First-principles data

GaBNAs in P-6m2, #187, at the lattice parameters of AlBNAs by PBE+D3(BJ) -> computed band gap 0.61 eV
K3NbO8 in I-42m by DFT-PBEsol -> V/N 14.9 Å³ per atom
CeNiSn in P63/mmc, at 1.5 GPa by DFT-r2SCAN -> a 4.438 angstrom, c lattice constant 7.598 angstrom, ρ 8.137 g/cm³, average distance from each atom to its closest neighbor 2.771 angstrom, shortest bond length from Sn to its first coordination sphere 2.562 angstrom, first-shell Sn bond distance (max.) 2.562 angstrom
YNi2B2C (yttrium nickel borocarbide) in I4/mmm, #139 by DFT-PBE -> V/N 10.9 Å³ per atom